| Compound | Case | Functional | Remark | Result |
|---|---|---|---|---|
| surface reaction CH2CHC* + O* ⟶ CH2CC* + OH* on the Ir(211) slab | - | harmonic transition-state theory on RPBE//rev-vdW-DF2 | - | log10 of the forward rate constant in s⁻¹ at 200 °C, per site at unit coverages -4.3; log10 of the forward rate constant in s⁻¹ at 300 °C, per site at unit coverages -1.2; log10 of the forward rate constant in s⁻¹ at 400 °C, per site at unit coverages 1.0; log10 of the backward rate constant in site⁻¹ s⁻¹ at 300 °C and unit coverages -2.4 |
| Si(CH3)(OH)* → CH3* + SiOH* on W(110) | - | harmonic transition-state theory on r2SCAN+rVV10//rev-vdW-DF2 | the same calculation in rev-vdW-DF2 missed its lab check on barriers | 200 °C forward rate constant, log10(k/s⁻¹) 7.6; 300 °C forward rate constant, log10(k/s⁻¹) 8.6; 400 °C forward rate constant, log10(k/s⁻¹) 9.3; log10 of the backward rate constant in site⁻¹ s⁻¹ at 300 °C and unit coverages 1.4 |
| elementary step AlH2I* → AlHI* + H* at the Al/Co-terminated (110) surface of CoAl | - | harmonic transition-state theory on RPBE//rev-vdW-DF2 | - | 200 °C forward rate constant, log10(k/s⁻¹) 13.0; 300 °C forward rate constant, log10(k/s⁻¹) 13.0; 400 °C forward rate constant, log10(k/s⁻¹) 13.0; log10 of the backward rate constant in site⁻¹ s⁻¹ at 300 °C and unit coverages 11.6; log10 γ at 300 °C, γ = reaction probability per gas-surface collision 0.0 |
| CH2N(a) → CH2(a) + N(a) on the Mo(321) facet | - | harmonic transition-state theory on optB88-vdW//rev-vdW-DF2 | the same calculation in rev-vdW-DF2 missed its lab check on barriers | 200 °C forward rate constant, log10(k/s⁻¹) 6.9; 300 °C forward rate constant, log10(k/s⁻¹) 8.0; 400 °C forward rate constant, log10(k/s⁻¹) 8.8; log10 of the backward rate constant in site⁻¹ s⁻¹ at 300 °C and unit coverages 4.8 |
| elementary step CH3CH* → CH3C* + H* at the Al/Ni-terminated (110) surface of NiAl | - | harmonic transition-state theory on rev-vdW-DF2 | this method missed its lab check on barriers | 200 °C forward rate constant, log10(k/s⁻¹) 10.6; 300 °C forward rate constant, log10(k/s⁻¹) 11.1; 400 °C forward rate constant, log10(k/s⁻¹) 11.5; log10 of the backward rate constant in site⁻¹ s⁻¹ at 300 °C and unit coverages 6.8 |
| Cl abstraction from SiClN(C(CH3)(NCH3))(CH3)* by the Si-terminated IrSi(011) surface (lattice constants b < a < c) to give SiN(C(CH3)(NCH3))(CH3)* and Cl* | - | harmonic transition-state theory on optB88-vdW//rev-vdW-DF2 | the same calculation in rev-vdW-DF2 missed its lab check on barriers; the saddle has no imaginary mode on a rigid slab | 200 °C forward rate constant, log10(k/s⁻¹) 6.2; 300 °C forward rate constant, log10(k/s⁻¹) 7.2; 400 °C forward rate constant, log10(k/s⁻¹) 8.0; log10 of the backward rate constant in site⁻¹ s⁻¹ at 300 °C and unit coverages 6.8 |
| the reaction SiH3F* → SiH2F* + H* on Si-terminated NiSi2(111) | - | harmonic transition-state theory on RPBE//rev-vdW-DF2 | - | 200 °C forward rate constant, log10(k/s⁻¹) 3.3; 300 °C forward rate constant, log10(k/s⁻¹) 4.7; 400 °C forward rate constant, log10(k/s⁻¹) 5.8; log10 of the backward rate constant in site⁻¹ s⁻¹ at 300 °C and unit coverages 0.4; log10 γ at 300 °C, γ = reaction probability per gas-surface collision -11.2 |
| the reaction Zn(C2H5)2F* + RuF4* → Ru(C2H5)F4* + Zn(C2H5)F* on Ru(0001) | - | harmonic transition-state theory on rev-vdW-DF2 | this method missed its lab check on barriers; only an estimate, as no saddle converged | log10 of the forward rate constant in s⁻¹ at 200 °C, per site at unit coverages 6.9; log10 of the forward rate constant in s⁻¹ at 300 °C, per site at unit coverages 7.9; log10 of the forward rate constant in s⁻¹ at 400 °C, per site at unit coverages 8.6; log10 of the backward rate constant in site⁻¹ s⁻¹ at 300 °C and unit coverages 3.8 |
| elementary step CH3CH(CH3)NC(CH3)NC(CH2)CH3* → CH3CH(CH3)NC(CH3)NC(CH)CH3* + H* at the Co/Si-terminated (100) surface of CoSi | - | harmonic transition-state theory on optB88-vdW//rev-vdW-DF2 | the same calculation in rev-vdW-DF2 missed its lab check on barriers | 200 °C forward rate constant, log10(k/s⁻¹) 1.2; 300 °C forward rate constant, log10(k/s⁻¹) 3.4; 400 °C forward rate constant, log10(k/s⁻¹) 4.9; log10 of the backward rate constant in site⁻¹ s⁻¹ at 300 °C and unit coverages 13.0 |
| elementary step CHCCHCC* → CCCHCC* + H* at the Al/Rh-terminated (110) surface of RhAl | - | harmonic transition-state theory on RPBE//rev-vdW-DF2 | - | 200 °C forward rate constant, log10(k/s⁻¹) 3.2; 300 °C forward rate constant, log10(k/s⁻¹) 5.0; 400 °C forward rate constant, log10(k/s⁻¹) 6.3; log10 of the backward rate constant in site⁻¹ s⁻¹ at 300 °C and unit coverages 6.5 |
| the reaction PF2* → PF* + F* on Al-terminated RuAl(100) | - | harmonic transition-state theory on rev-vdW-DF2 | this method missed its lab check on barriers; further bonds break past the saddle | 200 °C forward rate constant, log10(k/s⁻¹) 10.8; 300 °C forward rate constant, log10(k/s⁻¹) 11.1; 400 °C forward rate constant, log10(k/s⁻¹) 11.3; log10 of the backward rate constant in site⁻¹ s⁻¹ at 300 °C and unit coverages -3.3 |
| SiBrCl* → SiCl* + Br* on C49 TiSi2(021) (Si-terminated, a < c < b setting) | - | harmonic transition-state theory on rev-vdW-DF2 | this method missed its lab check on barriers; the surface itself rearranges; no saddle, as the path falls straight to the products | 200 °C forward rate constant, log10(k/s⁻¹) 11.7; 300 °C forward rate constant, log10(k/s⁻¹) 11.9; 400 °C forward rate constant, log10(k/s⁻¹) 12.0; log10 of the backward rate constant in site⁻¹ s⁻¹ at 300 °C and unit coverages 4.9 |
| the reaction Ni(Cp)* → Ni(cyclo[CCHCHCHCH])* + H* on Ni(111) | - | harmonic transition-state theory on r2SCAN+rVV10//rev-vdW-DF2 | the same calculation in rev-vdW-DF2 missed its lab check on barriers; the barrier may be too low, as DFT didn't follow the whole path | 200 °C forward rate constant, log10(k/s⁻¹) 6.7; 300 °C forward rate constant, log10(k/s⁻¹) 7.6; 400 °C forward rate constant, log10(k/s⁻¹) 8.3; log10 of the backward rate constant in site⁻¹ s⁻¹ at 300 °C and unit coverages 7.3 |
| reaction TaF* → Ta* + F* on N-terminated ε-TaN(10-11) | - | harmonic transition-state theory on optB88-vdW//rev-vdW-DF2 | the same calculation in rev-vdW-DF2 missed its lab check on barriers | 200 °C forward rate constant, log10(k/s⁻¹) -1.5; 300 °C forward rate constant, log10(k/s⁻¹) 0.9; 400 °C forward rate constant, log10(k/s⁻¹) 2.6; log10 of the backward rate constant in site⁻¹ s⁻¹ at 300 °C and unit coverages 6.5 |
| AlH3Br(ads) → AlH3(ads) + Br(ads) on Al-terminated Al3Ti(110) | - | harmonic transition-state theory on r2SCAN+rVV10//rev-vdW-DF2 | the same calculation in rev-vdW-DF2 missed its lab check on barriers | 200 °C forward rate constant, log10(k/s⁻¹) 8.8; 300 °C forward rate constant, log10(k/s⁻¹) 9.6; 400 °C forward rate constant, log10(k/s⁻¹) 10.1; log10 of the backward rate constant in site⁻¹ s⁻¹ at 300 °C and unit coverages 10.5 |
| CHCHCCHCHC(a) → CCHCHCCHC(a) + H(a) on the Co(0001) facet | - | harmonic transition-state theory on RPBE//rev-vdW-DF2 | - | 200 °C forward rate constant, log10(k/s⁻¹) 7.8; 300 °C forward rate constant, log10(k/s⁻¹) 8.8; 400 °C forward rate constant, log10(k/s⁻¹) 9.5; log10 of the backward rate constant in site⁻¹ s⁻¹ at 300 °C and unit coverages 8.8 |
| the reaction iPr-amd* → CH3CH(CH3)NC(CH2)NCH(CH3)CH3* + H* on Si-terminated CoSi2(111) | iPr-amd: N,N'-diisopropylacetamidinate | harmonic transition-state theory on rev-vdW-DF2 | this method missed its lab check on barriers | 200 °C forward rate constant, log10(k/s⁻¹) 6.8; 300 °C forward rate constant, log10(k/s⁻¹) 7.9; 400 °C forward rate constant, log10(k/s⁻¹) 8.7; log10 of the backward rate constant in site⁻¹ s⁻¹ at 300 °C and unit coverages 8.5 |
| formation of cyclo[CCCH2CH2CHCHCH2CH]* and H* from cyclo[CCH2CH2CHCHCH2CHCH]* on the Rh(211) facet | - | harmonic transition-state theory on r2SCAN+rVV10//rev-vdW-DF2 | the same calculation in rev-vdW-DF2 missed its lab check on barriers; the slab's lower magnetic state isn't used | 200 °C forward rate constant, log10(k/s⁻¹) 9.2; 300 °C forward rate constant, log10(k/s⁻¹) 10.0; 400 °C forward rate constant, log10(k/s⁻¹) 10.5; log10 of the backward rate constant in site⁻¹ s⁻¹ at 300 °C and unit coverages 5.9 |
| the reaction CH3C(CH)CH2* → CH2C(CH)CH2* + H* on Al/Ir-terminated IrAl(110) | - | harmonic transition-state theory on rev-vdW-DF2 | this method missed its lab check on barriers | 200 °C forward rate constant, log10(k/s⁻¹) 4.8; 300 °C forward rate constant, log10(k/s⁻¹) 6.1; 400 °C forward rate constant, log10(k/s⁻¹) 7.1; log10 of the backward rate constant in site⁻¹ s⁻¹ at 300 °C and unit coverages 8.3 |
| the reaction CHCHCHCHCHCHCCH* → CHCHCHCHCCH* + C2H2* on Al-terminated θ-CuAl2(001) | - | harmonic transition-state theory on RPBE//rev-vdW-DF2 | the surface itself rearranges | 200 °C forward rate constant, log10(k/s⁻¹) -1.0; 300 °C forward rate constant, log10(k/s⁻¹) 1.7; 400 °C forward rate constant, log10(k/s⁻¹) 3.5; log10 of the backward rate constant in site⁻¹ s⁻¹ at 300 °C and unit coverages 0.1 |
| bond cleavage in MoOBr3* yielding MoOBr2* and Br* on the Mo/N-terminated (001) facet of β-phase Mo2N | - | harmonic transition-state theory on optB88-vdW//rev-vdW-DF2 | the same calculation in rev-vdW-DF2 missed its lab check on barriers | 200 °C forward rate constant, log10(k/s⁻¹) 10.5; 300 °C forward rate constant, log10(k/s⁻¹) 10.9; 400 °C forward rate constant, log10(k/s⁻¹) 11.2; log10 of the backward rate constant in site⁻¹ s⁻¹ at 300 °C and unit coverages 11.2 |
| dissociation of adsorbed SiFN(CH3)2 into adsorbed N(CH3)2 and SiF on the Si-terminated (112) surface of tetragonal MoSi2 | - | harmonic transition-state theory on RPBE//rev-vdW-DF2 | the surface itself rearranges | 200 °C forward rate constant, log10(k/s⁻¹) 13.0; 300 °C forward rate constant, log10(k/s⁻¹) 13.1; 400 °C forward rate constant, log10(k/s⁻¹) 13.1; log10 of the backward rate constant in site⁻¹ s⁻¹ at 300 °C and unit coverages 9.8 |
| the reaction Ni(dmap)2* → Ni(CH3N(CH3)CH2C(CH3)O)(dmap)* + H* on Ni-terminated δ-Ni2Si(100) (axes b < a < c) | dmap: 1-dimethylamino-2-propoxide | harmonic transition-state theory on r2SCAN+rVV10//rev-vdW-DF2 | the same calculation in rev-vdW-DF2 missed its lab check on barriers; the barrier may be too low, as DFT didn't follow the whole path | 200 °C forward rate constant, log10(k/s⁻¹) 2.8; 300 °C forward rate constant, log10(k/s⁻¹) 4.6; 400 °C forward rate constant, log10(k/s⁻¹) 5.9; log10 of the backward rate constant in site⁻¹ s⁻¹ at 300 °C and unit coverages -2.2; log10 γ at 300 °C, γ = reaction probability per gas-surface collision 0.0 |
| surface reaction SiH2Cl* → SiHCl* + H* on the Si-terminated PtSi(011) surface (axes b < a < c) | - | harmonic transition-state theory on rev-vdW-DF2 | this method missed its lab check on barriers | 200 °C forward rate constant, log10(k/s⁻¹) 7.1; 300 °C forward rate constant, log10(k/s⁻¹) 8.0; 400 °C forward rate constant, log10(k/s⁻¹) 8.6; log10 of the backward rate constant in site⁻¹ s⁻¹ at 300 °C and unit coverages 5.6 |
| elementary step BN* → B* + N* on the Al-terminated (110) surface of γ-phase TiAl | - | harmonic transition-state theory on rev-vdW-DF2 | this method missed its lab check on barriers | 200 °C forward rate constant, log10(k/s⁻¹) 4.9; 300 °C forward rate constant, log10(k/s⁻¹) 6.4; 400 °C forward rate constant, log10(k/s⁻¹) 7.4; log10 of the backward rate constant in site⁻¹ s⁻¹ at 300 °C and unit coverages 4.8 |
| WBr5(a) + H(a) → WBr4(a) + HBr(a) on tetragonal WSi2(112) (Si-terminated) | - | harmonic transition-state theory on RPBE//rev-vdW-DF2 | - | log10 of the forward rate constant in s⁻¹ at 200 °C, per site at unit coverages -7.0; log10 of the forward rate constant in s⁻¹ at 300 °C, per site at unit coverages -3.4; log10 of the forward rate constant in s⁻¹ at 400 °C, per site at unit coverages -0.8 |
| the reaction CHNH* → HCN* + H* on Si-terminated MnP-type RhSi(011) (axes b < a < c) | - | harmonic transition-state theory on r2SCAN+rVV10//rev-vdW-DF2 | the same calculation in rev-vdW-DF2 missed its lab check on barriers | 200 °C forward rate constant, log10(k/s⁻¹) -1.4; 300 °C forward rate constant, log10(k/s⁻¹) 1.1; 400 °C forward rate constant, log10(k/s⁻¹) 2.9; log10 of the backward rate constant in site⁻¹ s⁻¹ at 300 °C and unit coverages 5.0 |